crystal; symmetry; method; remark; energy of mixing ΔE_mix (reference states: ZnLuAlSeTe₃ and ZnLuGaSeTe₃, both in space group P1) [meV/atom]
GaAlLu₂Zn₂Se₂Te₆; P1; HSE12; doubtful: it includes the strain energy of another functional's geometry; -0.005